* Sc4RhPd2Au [R-3m], (10-10) surface, 4.0 Å film: GGA-PBEsol work function φ 3.30 eV
* normal spinel nickel aluminate: SCAN+rVV10 (remark: doubtful: the cells may be in different spin or electronic states, so their differences needn't come from the stated change) density of states within about 0.4 eV of the Fermi energy 0.429 states/eV per atom, maximum local spin moment 1.656 Bohr magnetons
* Au4Ag5 (110) [#139], 12.2 Å film: WC work function φ 4.76 eV
* Co2PdNi (100) [#119], 3.6 Å film: BLYP work function φ 4.28 eV
* CaWO4 (calcium tungstate) [#15], Ba substitutional on Ca (Ba_Ca), 1 in 4: r2SCAN meta-GGA substitutional energy 0.66 eV
* SrCa3Zn [#8], neutral Sr self-interstitial (Sr_i), 30-atom cell: HSE03 density of states within about 0.4 eV of the Fermi energy 0.933 states/eV per atom
* Au2Cu3Al2, thin (001)-oriented layer, about 13 Å thick (on the ordered crystal's own axes), with Si for the outermost Al: r2SCAN meta-GGA theoretical VBM–CBM gap 0.00 eV
* Rb19BaCu4Sb8 [#8]: DFT-LDA (remark: doubtful) maximum local spin moment 0.000 Bohr magnetons
* In5GaP2Sb4 [Pmm2], Cd substituting for In (site 4 of 5), 1 in 10: DFT-LDA (remark: doubtful: it includes the strain energy of another functional's geometry) substitutional energy 0.40 eV
* SnC2O4 (tin(II) oxalate) [#15], P substitutional on C (P_C), 1 in 12: RS-DDH (remark: doubtful) theoretical largest Eg near the Fermi energy 2.664 eV
* TaWMo2Co12 [P-6m2], Re substituting for Mo, 1 in 6: r2SCAN meta-GGA density of states within about 0.4 eV of the Fermi energy 0.659 states/eV per atom, spin polarization ratio near the Fermi energy -4.36 %, cell spin magnetic moment 20.19 Bohr magnetons, maximum local spin moment 0.834 Bohr magnetons
* Pd3Cu3Au2 [#65]: OFR2 density of states within about 0.4 eV of the Fermi energy 0.548 states/eV per atom